Calculated properties

| Compound | Symmetry | Case | Method | Remark | Result |
|---|---|---|---|---|---|
| InGa4Al2As7 | R3m | - | SevenNet-0 (machine-learned potential) | - | elastic stiffness c44 20.99 GPa; Hill-averaged Poisson ratio 0.308; estimated Vickers hardness (empirical correlation) 3.797 GPa; longitudinal sound speed in the polycrystalline material 4.388 km s⁻¹; polycrystalline transverse sound velocity 2.311 km s⁻¹; elastic-constant Debye temperature T_D 264.9 K |
| Hf2FeNi9 | P4/mmm | - | MACE-MPA-0 (machine-learned potential) | - | elastic stiffness c44 113.2 GPa; Hill-averaged Poisson ratio 0.287; longitudinal sound speed in the polycrystalline material 5.451 km s⁻¹; polycrystalline transverse sound velocity 2.980 km s⁻¹; elastic-constant Debye temperature T_D 427.5 K |
| Mg2Hf7O16 | R-3 | - | SevenNet-0 (machine-learned potential) | - | elastic stiffness c44 87.93 GPa; Hill-averaged Poisson ratio 0.315; longitudinal sound speed in the polycrystalline material 5.606 km s⁻¹; polycrystalline transverse sound velocity 2.911 km s⁻¹; elastic-constant Debye temperature T_D 423.5 K |
| V2Ti4C3N3 | P3m1 | - | PET-OMat-S (machine-learned potential) | - | elastic stiffness c44 91.19 GPa; Hill-averaged Poisson ratio 0.269; longitudinal sound speed in the polycrystalline material 9.331 km s⁻¹; polycrystalline transverse sound velocity 5.244 km s⁻¹; elastic-constant Debye temperature T_D 813.3 K |
| ordered Cd0.625Hg0.375S | P3m1 | - | PET-OMat-S+D3(BJ) (machine-learned potential) | - | elastic stiffness c44 13.79 GPa; Hill-averaged Poisson ratio 0.376; longitudinal sound speed in the polycrystalline material 3.679 km s⁻¹; polycrystalline transverse sound velocity 1.639 km s⁻¹; elastic-constant Debye temperature T_D 187.1 K |
| IrTi4Al5 | P4/mmm | - | PET-MAD-S 1.6 (machine-learned potential) | - | elastic stiffness c44 106.4 GPa; Hill-averaged Poisson ratio 0.248; longitudinal sound speed in the polycrystalline material 6.396 km s⁻¹; polycrystalline transverse sound velocity 3.702 km s⁻¹; elastic-constant Debye temperature T_D 488.6 K |
| L12 TiIr3 | - | at p = 2 GPa | LDA | - | elastic stiffness c44 269.2 GPa; Hill-averaged Poisson ratio 0.263; longitudinal sound speed in the polycrystalline material 5.723 km s⁻¹; polycrystalline transverse sound velocity 3.245 km s⁻¹; elastic-constant Debye temperature T_D 448.4 K |
| SrScAlSe4 | P4/nbm | - | MACE-MPA-0 (machine-learned potential) | - | elastic stiffness c44 4.55 GPa; Hill-averaged Poisson ratio 0.341; longitudinal sound speed in the polycrystalline material 3.288 km s⁻¹; polycrystalline transverse sound velocity 1.617 km s⁻¹; elastic-constant Debye temperature T_D 174.8 K |
| Ta3Ir4Ti | P4/mmm | - | MACE-MPA-0 (machine-learned potential) | - | elastic stiffness c44 94.89 GPa; Hill-averaged Poisson ratio 0.332; longitudinal sound speed in the polycrystalline material 4.762 km s⁻¹; polycrystalline transverse sound velocity 2.388 km s⁻¹; elastic-constant Debye temperature T_D 317.9 K |
| SrNiSeO6 | P312 | - | MACE-MPA-0+D3(BJ) (machine-learned potential) | - | elastic stiffness c44 36.51 GPa; Hill-averaged Poisson ratio 0.314; longitudinal sound speed in the polycrystalline material 6.068 km s⁻¹; polycrystalline transverse sound velocity 3.162 km s⁻¹; elastic-constant Debye temperature T_D 454.1 K |
| Zr4C2PSe | P-6m2 | - | MACE-MPA-0 (machine-learned potential) | - | elastic stiffness c44 108.7 GPa; Hill-averaged Poisson ratio 0.246; longitudinal sound speed in the polycrystalline material 6.701 km s⁻¹; polycrystalline transverse sound velocity 3.889 km s⁻¹; elastic-constant Debye temperature T_D 508.7 K |
| SrBi2HfO6 | R3 | - | MACE-MPA-0+D3(BJ) (machine-learned potential) | - | elastic stiffness c44 35.14 GPa; Hill-averaged Poisson ratio 0.397; longitudinal sound speed in the polycrystalline material 4.010 km s⁻¹; polycrystalline transverse sound velocity 1.658 km s⁻¹; elastic-constant Debye temperature T_D 223.3 K |
| Pb2SnTiO6 | Fm-3m | - | PBEsol | - | elastic stiffness c44 31.05 GPa; Hill-averaged Poisson ratio 0.374; longitudinal sound speed in the polycrystalline material 5.231 km s⁻¹; polycrystalline transverse sound velocity 2.347 km s⁻¹; elastic-constant Debye temperature T_D 337.1 K |
| TaMoCo8Al2 | P3m1 | - | r2SCAN | doubtful | elastic stiffness c44 22.53 GPa; Hill-averaged Poisson ratio 0.411; longitudinal sound speed in the polycrystalline material 5.021 km s⁻¹; polycrystalline transverse sound velocity 1.951 km s⁻¹; elastic-constant Debye temperature T_D 285.4 K |
| CaAuAg3 | I4mm | - | MACE-MPA-0 (machine-learned potential) | - | elastic stiffness c44 19.16 GPa; Hill-averaged Poisson ratio 0.406 |
| Al7P4Sb3 | R3 | - | PET-OMat-S (machine-learned potential) | - | elastic stiffness c44 33.51 GPa; Hill-averaged Poisson ratio 0.256; estimated Vickers hardness (empirical correlation) 5.717 GPa; longitudinal sound speed in the polycrystalline material 5.914 km s⁻¹; polycrystalline transverse sound velocity 3.387 km s⁻¹; elastic-constant Debye temperature T_D 386.4 K |
| BaPb2Te3 | P-3m1 | - | PET-OMAD-S (machine-learned potential) | - | elastic stiffness c44 34.84 GPa; Hill-averaged Poisson ratio 0.275; longitudinal sound speed in the polycrystalline material 2.972 km s⁻¹; polycrystalline transverse sound velocity 1.654 km s⁻¹; elastic-constant Debye temperature T_D 165.7 K |
| CaZrN2 | I-42d | - | r2SCAN | doubtful: the cell is unstable against strain in DFT | elastic stiffness c44 61.75 GPa; Hill-averaged Poisson ratio 0.348; longitudinal sound speed in the polycrystalline material 5.132 km s⁻¹; polycrystalline transverse sound velocity 2.476 km s⁻¹; elastic-constant Debye temperature T_D 324.4 K |
| Zn2Cd2SSe3 | P-421m | - | SevenNet-0+D3(BJ) (machine-learned potential) | - | elastic stiffness c44 19.75 GPa; Hill-averaged Poisson ratio 0.382; longitudinal sound speed in the polycrystalline material 3.888 km s⁻¹; polycrystalline transverse sound velocity 1.697 km s⁻¹; elastic-constant Debye temperature T_D 195.9 K |
| Hf3MoN3 | R3m | - | PET-MAD-S 1.6 (machine-learned potential) | - | elastic stiffness c44 100.7 GPa; Hill-averaged Poisson ratio 0.294; longitudinal sound speed in the polycrystalline material 5.146 km s⁻¹; polycrystalline transverse sound velocity 2.780 km s⁻¹; elastic-constant Debye temperature T_D 397.1 K |
| BiInSe2Te | R-3m | - | PET-OMat-S+D3(BJ) (machine-learned potential) | - | elastic stiffness c44 7.80 GPa; Hill-averaged Poisson ratio 0.363 |
| Lu6MoO12 | R-3 | at the lattice parameters of Sc6MoO12 | PET-OMAD-S (machine-learned potential) | - | elastic stiffness c44 58.27 GPa; Hill-averaged Poisson ratio 0.359; longitudinal sound speed in the polycrystalline material 5.285 km s⁻¹; polycrystalline transverse sound velocity 2.477 km s⁻¹; elastic-constant Debye temperature T_D 371.6 K |
| NiAg3 | P4/nmm | - | EAM (force field) | - | elastic stiffness c44 50.84 GPa; Hill-averaged Poisson ratio 0.362; longitudinal sound speed in the polycrystalline material 3.858 km s⁻¹; polycrystalline transverse sound velocity 1.796 km s⁻¹; elastic-constant Debye temperature T_D 240.0 K |
| SrTlO6I | P312 | - | MACE-MPA-0 (machine-learned potential) | - | elastic stiffness c44 27.63 GPa; Hill-averaged Poisson ratio 0.315; longitudinal sound speed in the polycrystalline material 4.276 km s⁻¹; polycrystalline transverse sound velocity 2.224 km s⁻¹; elastic-constant Debye temperature T_D 293.0 K |
| Nb4Ga4BiSb3 | I4mm | - | PET-OMat-S (machine-learned potential) | - | elastic stiffness c44 77.18 GPa; Hill-averaged Poisson ratio 0.273; longitudinal sound speed in the polycrystalline material 4.701 km s⁻¹; polycrystalline transverse sound velocity 2.627 km s⁻¹; elastic-constant Debye temperature T_D 321.1 K |
| CdGeTeO6 | P312 | - | SevenNet-l3i5 (machine-learned potential) | - | elastic stiffness c44 30.63 GPa; Hill-averaged Poisson ratio 0.315; longitudinal sound speed in the polycrystalline material 5.360 km s⁻¹; polycrystalline transverse sound velocity 2.786 km s⁻¹; elastic-constant Debye temperature T_D 399.2 K |
| Fe2CuAlC | P4/mmm | - | PET-OMat-S (machine-learned potential) | - | elastic stiffness c44 47.81 GPa; Hill-averaged Poisson ratio 0.305; longitudinal sound speed in the polycrystalline material 6.810 km s⁻¹; polycrystalline transverse sound velocity 3.608 km s⁻¹; elastic-constant Debye temperature T_D 542.5 K |
| AgCuHgSiSe4 | I-4 | - | PET-OMAD-S (machine-learned potential) | - | elastic stiffness c44 26.09 GPa; Hill-averaged Poisson ratio 0.355; longitudinal sound speed in the polycrystalline material 3.717 km s⁻¹; polycrystalline transverse sound velocity 1.764 km s⁻¹; elastic-constant Debye temperature T_D 206.3 K |
| Mg4Rh2PtAu | R-3m | - | PET-OMAD-S (machine-learned potential) | - | elastic stiffness c44 39.48 GPa; Hill-averaged Poisson ratio 0.328; longitudinal sound speed in the polycrystalline material 4.344 km s⁻¹; polycrystalline transverse sound velocity 2.196 km s⁻¹; elastic-constant Debye temperature T_D 296.1 K |
| CoNi5Ti | I4mm | - | PET-OMat-S (machine-learned potential) | - | elastic stiffness c44 112.5 GPa; Hill-averaged Poisson ratio 0.322; longitudinal sound speed in the polycrystalline material 5.824 km s⁻¹; polycrystalline transverse sound velocity 2.984 km s⁻¹; elastic-constant Debye temperature T_D 441.2 K |
| SrVB4 | P6/mmm | - | MACE-MPA-0 (machine-learned potential) | - | elastic stiffness c44 146.1 GPa; Hill-averaged Poisson ratio 0.199; longitudinal sound speed in the polycrystalline material 9.039 km s⁻¹; polycrystalline transverse sound velocity 5.540 km s⁻¹; elastic-constant Debye temperature T_D 839.5 K |
| Sr3Sb2P | P-62m | - | MACE-MPA-0 (machine-learned potential) | - | elastic stiffness c44 22.29 GPa; Hill-averaged Poisson ratio 0.248; longitudinal sound speed in the polycrystalline material 3.756 km s⁻¹; polycrystalline transverse sound velocity 2.173 km s⁻¹; elastic-constant Debye temperature T_D 220.8 K |